Simulation summary

Within MACE-MPA-0+D3(BJ) (machine-learned potential), a two-dimensional structure of MoSe<sub>2</sub> (P2<sub>1</sub>/m) (N = 2 layers) is found to have an energy of cleavage of 0.51 J m-2.
A sheet of W2MoS5Se was studied in PBEsol, where its computed max. energy gap near E<sub>F</sub> equals 1.679 eV and its computed HOMO-LUMO energy gap ΔE<sub>HL</sub> equals 1.679 eV.
Within optB88-vdW, a sheet of ZrSnTe4 (P2/m) (2 layers) is found to have a work function of 5.26 eV.
A neutral vacancy on the C sublattice (V<sub>C</sub>) in ThAl<sub>4</sub>C<sub>4</sub> (I4/m) (vs. pure elements, 27 atoms/cell) was studied in r2SCAN, where its E<sub>f</sub> equals 1.80 eV.
Within PBE+D3(BJ), a two-dimensional structure of ordered SnS<sub>1.25</sub>Se<sub>0.75</sub> (Cm) (1L) is found to have an avg. NN distance r<sub>NN</sub> of 2.616 Å, a separation of the outermost nuclei along the surface normal of 3.325 Å, a unit cell dimension a of 3.728 Å and a lattice parameter b of 12.88 Å.
Within RPBE, a (010) film of Cu2Al3 (about 9 Å thick ({331} on the underlying cubic axes), with In for the outermost Al) is found to have a work function of 3.82 eV.
A sheet of BiSbSeTe2 (R3m) (3 layers) was studied in HSE06@PBE, where its computed band-gap energy equals 0.50 eV.
Within PBEsol+D3, a neutral vacancy on the N sublattice (V<sub>N</sub>) (site 4 of 6) in GaAl<sub>2</sub>N<sub>3</sub> (P3m1) (vs. pure elements, 48 atoms/cell) (remark: doubtful: it includes the strain energy of another functional's geometry) is found to have an E<sub>f</sub> of 6.31 eV.
A (100)-oriented film of Ga<sub>2</sub>O<sub>3</sub> (thickness ≈ 12 Å) was studied in HSE06@PBE, where its computed smallest valence-to-conduction band gap at the same k-point equals 3.969 eV.
Within PBE, the (11-20) surface of Ga3Al2P5 (R3m) (7.8 Å film) is found to have an ionization potential (IP) of 5.55 eV.
ordered Ga<sub>0.5</sub>Al<sub>0.5</sub>As<sub>0.5</sub>Sb<sub>0.5</sub> (P3m1) was studied in PET-OMat-S (machine-learned potential), where its atomic volume equals 26.7 Å3/atom.
Within PBEsol, the (010) surface of Ru4CoNiAl6 (Cmmm) (12.4 Å film) is found to have a magnetic moment per atom of 0.00 μB per atom.
Within PBEsol, Hg substituting for In in YScInN3 (P3m1) (1 in 4) (remark: doubtful) is found to have a substitution energy of 3.04 eV.
A two-dimensional structure of ZnSiS<sub>3</sub> (R3m) (N = 2 layers) was studied in PBE+D3(BJ), where its avg. NN distance r<sub>NN</sub> equals 2.305 Å, its separation of the outermost nuclei along the surface normal equals 14.92 Å and its average layer spacing d<sub>avg</sub> equals 8.938 Å.
ReAg2Cl6 (R-3) was studied in PBE, where its magnetic moment per atom equals 0.33 μB per atom.
Within r2SCAN, the (110) surface of half-Heusler ScAuSn (F-43m) (11.3 Å film) (remark: doubtful: it includes the strain energy of another functional's geometry) is found to have an E<sub>surf</sub> of 1.43 J m-2.
delta′-NbN (P63/mmc) was studied in PBEsol, where its density of electronic states g(E) within roughly 0.2 eV on either side of the Fermi level equals 0.202 states/eV per atom and its avg. Fermi velocity v<sub>F</sub> equals 4.731 10⁵ m/s.
The (100) surface plane of PdNi<sub>5</sub> (C2/m) (11.3 Å thick film) was studied in PBEsol, where its avg. NN distance r<sub>NN</sub> equals 2.407 Å, its z<sub>max</sub> − z<sub>min</sub> of the slab's atomic positions equals 9.790 Å and its minimum interatomic distance equals 2.344 Å.
A neutral C vacancy in Hf2ZrCN2 (Imm2) (30-atom cell) was studied in r2SCAN, where its mean radial shift ⟨Δr⟩ of the defect's first neighbours (negative if inward) equals 0.077 Å and its max. displacement of host atoms equals 0.095 Å.
Ti<sub>2</sub>CrN<sub>3</sub> (C2/m) was studied in LDA, where its density of electronic states g(E) within roughly 0.4 eV on either side of the Fermi level equals 0.452 states/eV per atom, its spin polarisation of the electronic states near the Fermi level equals -2.83 % and its max. atomic spin moment m<sub>s</sub> equals 1.760 Bohr magnetons.
Within r2SCAN+rVV10, a neutral S-on-Co antisite in Co3Sn2S2 (R-3m) (28-atom cell, from the pure elements) (remark: doubtful: it includes the strain energy of another functional's geometry) is found to have an E<sub>f</sub> of 2.91 eV.
ordered Zr<sub>0.4</sub>Ti<sub>0.6</sub>N (C2/m) was studied in LDA, where its density of electronic states g(E) within roughly 0.4 eV on either side of the Fermi level equals 0.407 states/eV per atom.
A neutral vacancy on the B sublattice (V<sub>B</sub>) in ScBC (P6<sub>3</sub>/mmc) (vs. pure elements, 24 atoms/cell) was studied in PBEsol, where its E<sub>f</sub> equals 2.46 eV.
The (001) surface plane of rock-salt KF (10.6 Å thick film) was studied in PBEsol, where its ionization potential (IP) equals 6.06 eV. When KF (Fm-3m) is measured, the ionisation energy is 10.44 eV (photoelectric threshold).